Simulation summary

According to DD-PBE0 on HSE06 geometries, a defect pair of a substitutional Au atom and a substitutional Sb atom in diamond cubic Si (charge -1, spin 1/2, about Cs symmetry, nucleus: Si with 3 Si at 2.32 to 2.33 Å and 1 Au at 2.35 Å, 2.35 Å from the atom with the most spin) (remark: rough, as it's sensitive to the k-mesh; the isotropic part lacks core polarization) has an isotropic ²⁹Si hyperfine coupling a of 16.2 MHz and an axial ²⁹Si hyperfine coupling b (A∥ = a + 2b) of 0.42 MHz. According to r2SCAN on HSE06 geometries, a defect pair of Cl on the C site and Sc on the Si site in 4H-CSi (4H polytype, charge +1, spin 1/2, on the quasi-cubic site of C and the quasi-cubic site of Si, about Cs symmetry, nucleus: Si with 4 C at 1.89 to 1.90 Å and 1 Si at 2.61 Å, 2.61 Å from the atom with the most spin, mean of 2 alike) (remark: the isotropic part lacks core polarization) has an isotropic ²⁹Si hyperfine coupling a of -12.3 MHz and an axial ²⁹Si hyperfine coupling b (A∥ = a + 2b) of -1.74 MHz. According to DD-PBE0 on HSE06 geometries, Nb on the Si site in beta-N₄Si₃ (charge 0, spin 1/2, about Cs symmetry, nucleus: Si with 4 N at 1.69 to 1.77 Å, 2.97 Å from the atom with the most spin) (remark: the isotropic part lacks core polarization) has an isotropic ²⁹Si hyperfine coupling a of -42.8 MHz and an axial ²⁹Si hyperfine coupling b (A∥ = a + 2b) of -1.51 MHz.